SiCl3I adsorbed on the Si-terminated Mo5Si3(110) surface by r2SCAN+rVV10//rev-vdW-DF2 (remark: the same calculation in rev-vdW-DF2 missed its lab check on binding energies) => harmonic free energy of adsorption at 10 Pa (200 °C) 0.62 eV, harmonic free energy of adsorption at 10 Pa (300 °C) 0.87 eV, harmonic free energy of adsorption at 10 Pa (400 °C) 1.11 eV
a-InGaZnO4 surface, OH coverage 6.9 nm⁻², reaction O-H* + O-SiH2I* → (O)2SiH2* + HI (later ligand exchange; following O-H* + SiH2I2 → O-SiH2I* + HI; the grafted Si is bonded to one O of the surface), 1.16 nm² supercell by r2SCAN+rVV10 (remark: one patch of a glass that a learned potential made; the saddle may be that of another motion) => zero-point correction to the activation barrier (from an intermediate) -0.12 eV